First-principles data

When a C atom (in a molecule with no bond to the surface; bonded to 2 C and N) of intact adsorbed aniline on α-cristobalite SiO₂(101) surface with 4.9 single silanol groups per nm² (coverage 0.61 per nm²) is calculated with PBEsol ΔSCF on r²SCAN+rVV10 geometries (remark: not checked against measurements), the core-level C 1s binding-energy shift (relative to C bonded to N and 2 C in gaseous aniline) is 0.17 eV.

We ran harmonic transition-state theory on rev-vdW-DF2 on the reaction Al(CH3)3Cl* + RuCl3* → Al(CH3)2Cl* + Ru(CH3)Cl3* on Al-terminated RuAl(100) (remark: this method missed its lab check on barriers; an adsorbate has partly split; a bond is so stretched that an adsorbate may be little more than its pieces; close to its periodic image, so may depend on the cell's size; the barrier may be far too high, as the path may not begin at the reactant's lowest pose; only an estimate, as no saddle converged) and found that its log10 of the forward rate constant in s⁻¹ (200 °C, per site at unit coverages) is -0.6, its log10 of the forward rate constant in s⁻¹ (300 °C, per site at unit coverages) is 1.5 and its log10 of the forward rate constant in s⁻¹ (400 °C, per site at unit coverages) is 3.0.